Simulation summary

BEEF-vdW gives Zr4Ir [No. 87] (species: H2, start: crystal) (remark: the crystal is unstable) an energy liberated on incorporation of H2 of 1.60 eV per molecule.
r2SCAN predicts that Sc6Ni2Ru [No. 140] (remark: the crystal is unstable) has an energy liberated on incorporation of H2 of 2.35 eV per molecule.